{"formula": "Ca2SnO4 (dicalcium stannate)", "sg": "Cmce", "xc": "DFT-r2SCAN", "Vzz(Ca) [×10²¹ V/m²]": -3.47, "(Vxx − Vyy)/Vzz at the Ca site": 0.93, "abs(CQ) for Ca [MHz]": 3.43, "Ca NQR frequency ν_NQR (highest line) [MHz]": 0.666, "Vzz(Sn) [×10²¹ V/m²]": -7.71, "(Vxx − Vyy)/Vzz at the Sn site": 0.48}
{"formula": "SrAu2(SO4)4", "sg": "C2/c", "xc": "DFT-r2SCAN", "Vzz(Sr) [×10²¹ V/m²]": 2.88, "(Vxx − Vyy)/Vzz at the Sr site": 0.00, "abs(CQ) for Sr [MHz]": 21.2, "Sr NQR frequency ν_NQR (highest line) [MHz]": 3.53}
{"formula": "Nb2MoB2", "sg": "P4/mbm", "xc": "DFT-r2SCAN", "Vzz(Nb) [×10²¹ V/m²]": 2.25, "(Vxx − Vyy)/Vzz at the Nb site": 0.80, "abs(CQ) for Nb [MHz]": 17.4, "Nb NQR frequency ν_NQR (highest line) [MHz]": 2.74, "Vzz(Mo) [×10²¹ V/m²]": 2.82, "(Vxx − Vyy)/Vzz at the Mo site": 0.00}
{"formula": "Na4PdGeO6", "sg": "C2", "xc": "DFT-r2SCAN", "Vzz(Ge) [×10²¹ V/m²]": 1.82, "(Vxx − Vyy)/Vzz at the Ge site": 0.37, "abs(CQ) for Ge [MHz]": 8.63, "Ge NQR frequency ν_NQR (highest line) [MHz]": 1.42}